Calculated properties

α-AlF3(01-12) at its sixfold site, reaction Al(C2H5)2* + F* + C2H6(g) → Al(C2H5)3* + HF(g) at a top Al atom (originally bonded to 6 F), 1.92 nm² cell
functional: RPBE//r2SCAN+rVV10
remark: not checked against measurements; a state may be metastable
reaction energy of the ligand's uptake: 2.77 eV

fluorinated m-ZrO2(-111) with 18.0 F/nm², reaction Zr* + F* + SiH4(g) → ZrH* + SiH3F(g) at a top Zr atom (originally bonded to 6 F; already out on the surface, 6.4 Å from its lattice site), rebuilt surface structure, A_cell = 1.33 nm²
functional: rev-vdW-DF2//r2SCAN+rVV10
remark: not checked against measurements; includes a rearrangement of the surface; the surface has many rebuilt forms, and lower ones may exist; the surface is metastable, as it has a lower form
reaction energy of the ligand's uptake: 1.20 eV

β-ZrF4(100), reaction Zr(OiPr)3* + F* + iPrOH(g) → Zr(OiPr)4* + HF(g) at a top Zr atom (originally bonded to 6 F), 1.54 nm² cell
functional: HSE06-D3(BJ)//r2SCAN+rVV10
remark: not checked against measurements; a state may be metastable
reaction energy of the ligand's uptake: 0.18 eV

fluorinated α-Al2O3(0001), with 10.2 F per nm², reaction AlI* + F* + HI(g) → AlI2* + HF(g) at a top Al atom (originally bonded to 3 F and 3 O), in a rebuilt form of the surface, 1.37 nm² cell
functional: RPBE//r2SCAN+rVV10
remark: not checked against measurements; a state may be metastable; the surface has many rebuilt forms, and lower ones may exist
reaction energy of the ligand's uptake: 0.74 eV